Simulation summary

crystal  symmetry  system  method  remark  workfunction [eV]
rhombohedral CoNi2Al4(0001) slab  R-3m  film 12.9 angstroms in thickness  SCAN+rVV10  -  4.4
cubic ZrNbRu2(110) slab  Fm-3m  film 4.5 angstroms in thickness  TASK  -  3.6
cubic ZrAu2Ga(110) slab  Fm-3m  film 9.3 angstroms in thickness  TASK  -  4.3
tetragonal Ti2Pt2In(100) slab  P4/mbm  film 3.7 angstroms in thickness  r²SCAN+SOC  -  4.3
tetragonal Fe5GaAl4(110) slab  P4/mmm  film 8.1 angstroms in thickness  hybrid DFT (HSE06)  doubtful  4.7
tetragonal Au5Cu4(001) slab  I4/mmm  film 3.6 angstroms in thickness  DFT-PBEsol  -  5.0
TiRu2Ni3Al4  -  (110) film, about 8 Å thick, with Pt for the outermost Al  HSE12s  -  5.0
MgLa2  Cmcm  (001) surface, 11.4 Å film  hybrid DFT (HSE06)  doubtful: the cells may differ in a second way, such as a distortion that only some of them made, so their differences needn't come from the stated change  3.1
tetragonal Ca5Mg(110) slab  P4/mmm  film 8.4 angstroms in thickness  DFT (LDA)  -  2.7
monoclinic Sn5SSe4(100) slab  C2/m  film 18.1 angstroms in thickness  DFT (r2SCAN)  doubtful: the cells may differ in a second way, such as a distortion that only some of them made, so their differences needn't come from the stated change  4.4
Pd5Al2  C2/c  (001) surface, 3.6 Å film  BEEF-vdW  -  4.6
Ti5Sb3  I4/mcm  (101) surface, 4.8 Å film  DFT (LDA)  -  4.3
rhombohedral Pt3Cu4(11-20) slab  R3m  film 4.0 angstroms in thickness  DFT-PBEsol  -  5.0
tetragonal Ca3La4(101) slab  I4/mmm  film 3.7 angstroms in thickness  BLYP  doubtful: the cells may differ in a second way, such as a distortion that only some of them made, so their differences needn't come from the stated change  1.4
Zr2TaSi2  P4/mbm  (100) surface, 10.2 Å film  vdW-DF-C09  -  3.5
trigonal PtAu2(10-11) slab  P-3m1  film 11.6 angstroms in thickness  DFT-PBEsol  -  5.4